DFT (PBE) gives TaNbO5 in P21/m (+1.2% uniaxial strain along [010]) a unit-cell parameter a of 3.862 angstrom, a length of lattice vector b of 7.856 angstrom, a lattice parameter c of 6.852 angstrom, a D_calc of 5.892 g/cm^3, a mean nearest-neighbor separation of 1.945 angstrom and a shortest O–neighbor distance in the first coordination shell of 1.885 angstrom.
r2SCAN meta-GGA gives Ba2ZrSnO6 in Fm-3m (at 6 GPa) a unit-cell parameter a of 8.243 angstrom, a D_calc of 6.886 g/cm^3 and a mean nearest-neighbor separation of 2.224 angstrom.
DFT (PBEsol) gives hexagonal P2 Sc1 Ta1 in P-6m2 (P-6m2 atomic arrangement with 30% mixed pairs) a unit-cell parameter a of 3.529 angstrom, a lattice parameter c of 12.39 angstrom, a D_calc of 7.150 g/cm^3 and a mean nearest-neighbor separation of 2.532 angstrom.
DFT (PBEsol) gives rhombohedral Li2 Nb2 O3 S3 in R3 a unit-cell parameter a of 5.662 angstrom, a lattice parameter c of 15.79 angstrom, a D_calc of 3.908 g/cm^3 and a mean nearest-neighbor separation of 2.113 angstrom.
rev-vdW-DF2 gives trigonal Ga1 Ge2 In1 Te5 in P3m1 a unit-cell parameter a of 4.189 angstrom, a lattice parameter c of 16.77 angstrom, a D_calc of 6.303 g/cm^3 and a mean nearest-neighbor separation of 2.879 angstrom.
DFT (PBE) gives CdHgZnS3 in P3m1 (-1% biaxial strain in the (0001) plane) a unit-cell parameter a of 4.047 angstrom, a lattice parameter c of 10.17 angstrom, a D_calc of 5.464 g/cm^3, a mean nearest-neighbor separation of 2.458 angstrom, a shortest Zn–neighbor distance in the first coordination shell of 2.343 angstrom and a longest Zn–X distance (X = first-shell neighbor) of 2.439 angstrom.
DFT (PBE) gives tetragonal Au1 Co1 Mo1 Ti1 in P4mm (biaxially strained by -0.8% in the (001) plane) a unit-cell parameter a of 3.141 angstrom, a lattice parameter c of 6.050 angstrom, a D_calc of 11.12 g/cm^3, a mean nearest-neighbor separation of 2.619 angstrom, a shortest Au–neighbor distance in the first coordination shell of 2.733 angstrom and a longest Au–X distance (X = first-shell neighbor) of 3.223 angstrom.
r2SCAN meta-GGA predicts that rhombohedral Al1 N2 Sc1 in R-3m (R-3m atomic arrangement with 25% mixed pairs) has a unit-cell parameter a of 3.032 angstrom, a lattice parameter c of 29.69 angstrom, a D_calc of 4.213 g/cm^3 and a mean nearest-neighbor separation of 2.127 angstrom.
DFT (PBEsol) predicts that tetragonal Ag1 Bi1 Br5 Cs2 I1 in I4mm (at a pressure of 4 GPa) has a unit-cell parameter a of 7.637 angstrom, a lattice parameter c of 11.10 angstrom, a D_calc of 5.689 g/cm^3, a mean nearest-neighbor separation of 2.896 angstrom, a shortest Br–neighbor distance in the first coordination shell of 2.607 angstrom and a longest Br–X distance (X = first-shell neighbor) of 2.782 angstrom.
DFT (PBE) gives PtPd5Ge2Si in Pm a unit-cell parameter a of 6.641 angstrom, a length of lattice vector b of 3.538 angstrom, a lattice parameter c of 6.684 angstrom, a D_calc of 10.91 g/cm^3, a mean nearest-neighbor separation of 2.500 angstrom and a β angle of the conventional unit cell of 119.2 degrees.
rev-vdW-DF2 gives trigonal Mo2 S1 Te3 in P3m1 (biaxially strained by -1% in the (0001) plane) a unit-cell parameter a of 3.403 angstrom, a lattice parameter c of 13.68 angstrom, a D_calc of 7.344 g/cm^3, a mean nearest-neighbor separation of 2.626 angstrom, a shortest Mo–neighbor distance in the first coordination shell of 2.448 angstrom and a longest Mo–X distance (X = first-shell neighbor) of 2.728 angstrom.
PBE+D3(BJ) predicts that trigonal Pt1 S3 Se1 Sn1 in P3m1 has a unit-cell parameter a of 3.648 angstrom, a lattice parameter c of 11.04 angstrom, a D_calc of 6.383 g/cm^3, a mean nearest-neighbor separation of 2.512 angstrom, a shortest S–neighbor distance in the first coordination shell of 2.410 angstrom and a longest S–X distance (X = first-shell neighbor) of 2.583 angstrom.